First-principles data

[RPBE] Co2IrNi, (100) thin film, t_film ≈ 10 Å, surface ∥ parent {100}_tet, Pt replacing the outermost Co: net moment = 1.0 μB per atom
[LAK] Ba2ZrSnO6 [P4/mmm], Bi substituting for Zr, 1 in 4 (remark: doubtful: it includes the strain energy of another functional's geometry): substitution energy = 9.2 eV
[DFT (PBEsol)] C4Sn3Zr [P-43m]: static permittivity = 16
[DFT (PBEsol)] stishovite (O2Si) [P42/mnm], (100) facet, 6.3 Å thick: surface energy = 1.3 J/m² [experiment: O2Si (phase not stated): mean surface energy = 0.307 J/m² (silica)]
[DFT (PBEsol)] Al4Ni3Pt [R3], Ga atom occupying an Al lattice site (next to 6 Al, 6 Ni and 1 Pt), 25% Ga doping (remark: doubtful): density of states within about 0.4 eV of the Fermi level = 0.268 states/eV per atom
[mBJ] Hf3O8Sn [Immm], neutral Hf vacancy (site 2 of 2), 24-atom host supercell (remark: doubtful): net spin moment of the cell = 2 μB
[DFT (PBEsol)] (010) LiNO2 surface [Imm2], 12.9 Å thick: electron affinity = 5.1 eV
[DFT (LDA)] (101) L10 CuNi surface, 10.0 Å thick: mean distance to the nearest neighbour = 2.416 Å, distance between the film's outermost nuclei = 8.044 Å, shortest distance between two atoms = 2.380 Å
[DFT (r2SCAN)] (001) NiO2Sr surface [Cmcm], 7.4 Å thick: net moment = 0.2 μB per atom
[DFT (PBEsol)] rock-salt LaP [Fm-3m]: density of states within about 0.4 eV of the Fermi level = 0.157 states/eV per atom
[DFT (PBEsol)] Te2W, 2D sheet, biaxial strain ε_∥ = +2%: ionization potential = 4.9 eV
[DFT (PBEsol)] Co3Pd2 [C2/m], (001) surface, 12.3 Å film: surface energy = 2.3 J/m²
[PET-MAD-S 1.6 (machine-learned potential)] Br4I2Na2Pd [I4/mmm]: highest zone-centre vibration of the computed cell = 250.5 cm⁻¹
[DFT (PBEsol)] (11-20) AsO6PbSb surface [P312], 7.7 Å thick: electron affinity = 4.7 eV
[DFT (PBEsol)] B4 OZn, neutral H interstitial defect, 36-site supercell, μ_O at the O-rich limit: defect formation energy = 1.0 eV
[PBE+D3(BJ)] TiPtSe3Te [Cm], sheet, 4 layers (remark: doubtful): work function = 4.5 eV
[SevenNet-l3i5+D3(BJ) (machine-learned potential)] CeO2S2Zr [R3m]: lowest optical phonon at the zone centre (negative if imaginary) = 79.91 cm⁻¹
[optB88-vdW] I2La2P [P-3m1], 2D sheet, 1 layer thick: work function = 4.5 eV
[LAK] HfO4W [Pc]: density of states within about 0.4 eV of the Fermi level = 0.316 states/eV per atom
[DFT (PBE)] NbRe3S4Te4 [R3m], neutral antisite S on the Re sublattice, supercell size: 24 atoms, reference: pure elements (remark: doubtful: it includes the strain energy of another functional's geometry): defect formation energy = 2.9 eV
[PBE+D3(BJ)] 2H-VS2 [P63/mmc], sheet, 1 layer: net moment = 0.3 μB per atom
[DFT (PBE)] AsGaInSb [P3m1], Sn atom occupying a Sb lattice site, doped with 11.1% tin, biaxially strained by +0.5% in the ordered crystal's own (0001) plane: lattice constant a = 4.393 Å, lattice constant c = 7.277 Å, mean distance from the doped site to its 4 nearest neighbours = 2.745 Å, change in volume per atom = 0.408 %
[DFT (r2SCAN)] (11-20) AlLiS2 surface [P3m1], 11.3 Å thick (remark: doubtful: it includes the strain energy of another functional's geometry): surface energy = 0.3 J/m²
[DFT (PBE)] BiO6RuScTi [R3] (remark: doubtful: it includes the strain energy of another functional's geometry): energy of mixing from TiBiSc2O6 and TiBiRu2O6 in the R3 structure = -8.722 meV/atom
[DFT (PBEsol)] C, 2D sheet (remark: doubtful): work function = 4.3 eV
[PET-OMat-S (machine-learned potential)] Pd3Pt5Se8 [P1]: volume = 20 Å³ per atom
[DFT (PBE)] (11-20) NSr2 surface [R-3m], 5.7 Å thick: work function = 2.3 eV
[RPBE] Na3As-type Na3P, Te atom occupying a P lattice site, 1 out of 6: calculated gap between filled and empty levels = 0.000 eV
[DFT (PBE)] InO3Sc [R3c]: mean electronic relative permittivity = 4.806, long-wavelength refractive index (mean over directions) = 2.192, birefringence (extraordinary less ordinary index) = -0.071
[DFT (PBE)] (11-20) GePbSi4 surface [P3m1], 8.1 Å thick: ionization potential = 4.8 eV
[non-SCC DFTB+LJ (tight binding)] (110) cubic BN surface, 14.0 Å thick: calculated band gap = 3.7 eV [experiment: bulk BN (zincblende, F-43m): band gap = 6.4 eV (300 K)]
[SevenNet-0+D3(BJ) (machine-learned potential)] (110) zincblende GaSb surface, 8.6 Å thick: surface energy = 0.6 J/m²